We ran r2SCAN+rVV10 on the reaction B-C + HBr → B-Br + H-C of one molecule with one B-C bond in non-crystalline SiBCN with 8 atom % H (represented by Si$_{28}$B$_{24}$N$_{54}$C$_{8}$H$_{10}$) (at one 1.61 Å bond picked for a low transition state and for a low product, with the attacked B bonded to 2 N and 1 C, and the leaving C to 4 B at angles of 109°, 111° and 118° to the bond, before the molecule comes) (remark: the glass is a bond-switching model) and found that its Bader charge of the attacked B is 2.16 e and its Bader charge of the leaving C is -2.48 e.